Simulation summary

FePtNi6 (P4/mmm), +1.12% shear strain between [100] and [001]
functional: GGA-PBEsol
net spin moment: 0.87 μ_B/atom

Ti5Cr2N7 (C2/m), C2/m order with 48% unlike pairs
functional: GGA-PBEsol
net spin moment: 0.19 μ_B/atom